DFT results

monoclinic Ag₅Co₂F₁₂ (C2/m) by r²SCAN+U → n-type DOS effective mass 23 mₑ, conduction band effective density of states Nc at room temperature 2.9e+21 cm^-3, energy difference from the first conduction band to the next with the same spin 0.00 eV, mh 4.5 mₑ, density of states effective mass of holes 5.5 mₑ, effective density of states at the valence band edge at room temperature 3.3e+20 cm^-3
tetragonal MnGa₂O₄ (I4̄) by r²SCAN+U → n-type DOS effective mass 0.35 mₑ, conduction band effective density of states Nc at room temperature 5.3e+18 cm^-3, energy difference from the first conduction band to the next with the same spin 2.47 eV, mh 16 mₑ, density of states effective mass of holes 14 mₑ, effective density of states at the valence band edge at room temperature 1.3e+21 cm^-3
C10H18CaCl2F2N2O4 (P21) by r²SCAN+rVV10 → n-type DOS effective mass 7.4 mₑ, conduction band effective density of states Nc at room temperature 5.1e+20 cm^-3, splitting between the lowest and second-lowest conduction bands 0.00 eV, mh 6.2 mₑ, density of states effective mass of holes 6.2 mₑ, effective density of states at the valence band edge at room temperature 3.8e+20 cm^-3
monoclinic Li₃Gd(BO₃)₂ (P2₁/c) by r²SCAN → n-type DOS effective mass 44 mₑ, conduction band effective density of states Nc at room temperature 7.4e+21 cm^-3, energy difference from the first conduction band to the next with the same spin 0.00 eV, mh 5.6 mₑ, density of states effective mass of holes 5.1 mₑ, effective density of states at the valence band edge at room temperature 2.9e+20 cm^-3